Calculated properties

SnO2 (110) covered by PtO2 (100), lattice match 3 / r2SCAN+rVV10 / work of separation 1.91 J/m² / shortest distance across 2.00 Å / interface dipole -0.0545 eV
BaSnO3 (100) covered by rhombohedral CuAlO2 (01-12) / r2SCAN+rVV10 / work of separation 1.99 J/m² / shortest distance across 1.94 Å / interface dipole 0.934 eV
GeS (100) covered by ScAl3N4 (010) [wurtzite (11-20)], lattice match 2 / r2SCAN+rVV10 / work of separation 1.14 J/m² / shortest distance across 1.92 Å / interface dipole -1.08 eV
AlN (10-10) covered by AlTaO4 (010) / r2SCAN+rVV10 / work of separation 2.92 J/m² / shortest distance across 1.82 Å / interface dipole -0.944 eV
Fd-3m Si(110) on Pa-3 RuTe2(100), fit 2 / r2SCAN+rVV10 / work of separation 1.91 J/m² / shortest distance across 2.42 Å / interface dipole 0.527 eV
Cu (110) covered by Pt3Te4 (0001), lattice match 2 / r2SCAN+rVV10 / work of separation 1.69 J/m² / shortest distance across 2.57 Å / contact potential 0.266 eV
RbSmSe2 (10-14) covered by AgAlO2 (11-20) / r2SCAN+rVV10 / work of separation 0.774 J/m² / shortest distance across 2.16 Å / interface dipole -0.128 eV
Ia-3 Sc2O3(110) on R-3m B(11-20) / r2SCAN+rVV10 / work of separation 2.59 J/m² / shortest distance across 1.44 Å / interface dipole -1.77 eV
P4/mmm TiAl(110) on P-62m SrP(10-10) / r2SCAN+rVV10 (remark: this method failed a lab check: work of separation) / work of separation 1.66 J/m²
P63/mmc Mg(0001) on P6/mmm HfB2(0001) / r2SCAN+rVV10 / work of separation 4.22 J/m² / shortest distance across 2.49 Å / contact potential -2.36 eV
RbCaF3 (110) covered by Mo (110), lattice match 2 / r2SCAN+rVV10 (remark: this method failed a lab check: work of separation) / work of separation 0.951 J/m²
I4/mcm Ir3Si(001) on R-3m Bi2Te2S(0001) / r2SCAN+rVV10 (remark: this method failed a lab check: work of separation) / work of separation 1.62 J/m²
Pm-3m TbMg(100) on Fddd TiSi2(111) / r2SCAN+rVV10 / work of separation 3.07 J/m² / shortest distance across 2.66 Å / contact potential -1.66 eV
LaSb5O12 (10-14) covered by Ni3Se2 (01-12) / r2SCAN+rVV10 (remark: this method failed a lab check: work of separation) / work of separation 0.796 J/m²
Cu (100) covered by ScSb (100) / r2SCAN+rVV10 / work of separation 1.85 J/m² / shortest distance across 2.53 Å / contact potential -0.313 eV
t-HfO2 (001) covered by NdBO3 (101) / r2SCAN+rVV10 / work of separation 1.70 J/m² / shortest distance across 1.54 Å / interface dipole -1.34 eV
InSe (0001) (P-6m2) covered by Co2MnSi (111) / r2SCAN+rVV10 (remark: this method failed a lab check: work of separation) / work of separation 1.82 J/m²
Im-3m Na(110) on Fm-3m VH2(110), fit 4 / r2SCAN+rVV10 / work of separation 1.04 J/m² / shortest distance across 2.25 Å / contact potential -1.02 eV
SrMg2As2 (0001) covered by WP2 (111) / r2SCAN+rVV10 (remark: this method failed a lab check: work of separation) / work of separation 1.18 J/m²
Fd-3m Si(110) on R-3c LaAlO3(10-14) / r2SCAN+rVV10 / work of separation 2.07 J/m² / shortest distance across 1.75 Å / interface dipole 2.46 eV
Pm-3m Ba3SnO(111) on Fm-3m Cu(111) / r2SCAN+rVV10 / work of separation 1.98 J/m² / shortest distance across 2.77 Å / contact potential -2.34 eV
BiCuS2 (001) covered by AlB2 (10-12) / r2SCAN+rVV10 (remark: this method failed a lab check: work of separation) / work of separation 1.72 J/m²
Ti3SiC2 (0001) covered by Sn (110) / r2SCAN+rVV10 / work of separation 3.14 J/m² / shortest distance across 2.77 Å / contact potential -0.288 eV
P63/mmc C(0001) on P21/c Ba2TiO4(001) / r2SCAN+rVV10 (remark: this method failed a lab check: work of separation) / work of separation 0.286 J/m²